{"formula": "zinc orthosilicate-V", "case": "As_Si, 1 of 4 replaced", "xc": "DD-RSH-CAM", "calculated highest occupied to lowest unoccupied eigenvalue gap [eV]": 2.350, "net spin magnetisation per cell [μ_B]": 1, "largest on-site spin moment [μ_B]": 0.247}
{"formula": "Hf5S6Se2Te2", "sg": "Cm", "case": "neutral Hf_i, relative to the pure elements, supercell of 30 atoms", "xc": "r2SCAN+D3(BJ)", "formation enthalpy [eV]": -0.68}
{"formula": "TiW2", "sg": "I4/mmm", "xc": "WC", "electronic density of states near the Fermi level (within about 0.2 eV) [states/eV per atom]": 0.974, "average Fermi velocity [10⁵ m/s]": 4.279}
{"formula": "Ni2O5P", "sg": "Fddd", "case": "C_P, 1 of 4 replaced", "xc": "vdW-DF-cx", "remark": "doubtful: it includes the strain energy of another functional's geometry", "substitutional energy [eV]": 4.61}
{"formula": "Cd7HgSe8", "sg": "P3m1", "case": "Sb_Se (site 4 of 8), 1 of 24 replaced", "xc": "HLE16", "calculated widest band gap in the vicinity of the Fermi level [eV]": 1.025, "calculated highest occupied to lowest unoccupied eigenvalue gap [eV]": 0.000}
{"formula": "In3MnZr", "sg": "P2/m", "xc": "AM05", "remark": "not the ground state", "electronic density of states near the Fermi level (within about 0.4 eV) [states/eV per atom]": 0.614, "spin polarization near the Fermi level [%]": -13.51, "largest on-site spin moment [μ_B]": 3.680}
{"formula": "LaPdPb", "sg": "P-62m", "case": "(10-10) surface, 20.1 Å film", "xc": "SevenNet-l3i5 (machine-learned potential)", "surface energy [J/m2]": 0.72}
{"formula": "BiCsMg", "sg": "P4/nmm", "case": "(100) surface plane, 12.5 Å thick", "xc": "hybrid DFT (HSE06)", "calculated bandgap energy [eV]": 0.94}